First-principles data

baddeleyite-type HfO$_2$, Hf interstitial (Hf$_{\mathrm{i}}$), net charge +4 e; r²SCAN (remark: such values missed their lab check); initial-state O 1s core-level binding energy shift relative to pristine bulk for an atom 2.0 Å from the defect center (3rd highest value among 3 inequivalent site types at that distance) 1.26 eV; initial-state O 1s core-level shift (ΔBE) from pristine bulk for one atom in the shell 2.0 Å from the defect center, ranked 2nd of the shell's 3 site classes by decreasing value 1.58 eV; initial-state O 1s ΔBE referenced to the defect-free host (1 atom, distance to defect center 2.0 Å, algebraic maximum over 3 nonequivalent sites at that distance) 1.89 eV; oxygen 1s initial-state core-level shift (CLS) in binding energy with respect to the pristine crystal, for the one atom with the lower value among 2 inequivalent types 2.1 Å from the center of the defect 1.18 eV; initial-state ΔE$_B$(O 1s) w.r.t. perfect crystal (one atom at r = 2.1 Å from defect center, higher-valued of 2 site types at this r) 1.35 eV; initial-state ΔBE(O 1s) vs. defect-free crystal (single atom at r = 2.3 Å from defect center) 1.11 eV